DFT results

With r²SCAN+U, we obtain for CrMnNaBr6 [R3] an enthalpy of formation of -1.2 eV/atom.
Calculations on orthorhombic zinc germanium nitride [Pna2_1] with r2SCAN meta-GGA yield an enthalpy of formation of -0.3 eV/atom.
With r²SCAN+rVV10, we obtain for hexagonal lanthanum bromide an enthalpy of formation of -2.3 eV/atom. Measurements on it find a formation enthalpy of -907.09 kJ/mol (298 K).
With HSE06 hybrid DFT, we obtain for AlAgTl2F6 [Fm-3m] an enthalpy of formation of -2.5 eV/atom.